Compound; Symmetry; Theory; Volume [Å3/atom]
ZnZrF6 (zinc zirconium fluoride); #148; PBEsol; 16
MgPbHg2S4 (magnesium lead mercury sulfide); #121; PET-OMAD-S (machine-learned potential); 27